Simulation summary

compound  space group  system  functional  heat of formation [eV/atom]
GeW2O7  P-1  -  r2SCAN+U+rVV10  -2.01
orthorhombic Cu3AsP  Cmcm, orthorhombic  -  r2SCAN+rVV10  0.00
monoclinic MoCuS2  P2/c, monoclinic  -  r2SCAN+rVV10  -0.47
tetragonal PtY2P2S  P4/nmm, tetragonal  -  r2SCAN+rVV10  -1.49
ZnRuF7  C2/c  -  r2SCAN+rVV10  -2.14
Be2GeON2  P21  -  DFT-r2SCAN  -1.44
Cu2Mg3MnV4O16  C2/m  -  r2SCAN+U  -2.29
monoclinic InY4N5  P2/m, monoclinic  -  DFT-r2SCAN  -1.51
monoclinic In20As11N9  P21, monoclinic  NM calculation  r2SCAN+rVV10  -0.21
monoclinic CoMnB4  P21/m, monoclinic  -  DFT-r2SCAN  -0.17
Sc2Te2Se  P-1  -  r2SCAN+rVV10  -1.60
monoclinic AlScB2O6  C2/c, monoclinic  -  DFT-r2SCAN  -3.11
CoZn  P-6m2  -  DFT-r2SCAN  0.04
orthorhombic MoNb2O6  Pbcn, orthorhombic  -  DFT-r2SCAN  -2.56
Mo3Fe  Pm-3n  -  DFT-r2SCAN  0.09
bobierrite (Mg3(PO4)2·8H2O)  -  -  r2SCAN+rVV10  -1.73